Calculated properties

antifluorite Li2Te (+2.4% [111] uniaxial strain, lateral dimensions fixed) was studied in mBJ, where its electron band mass equals 0.40 m_0.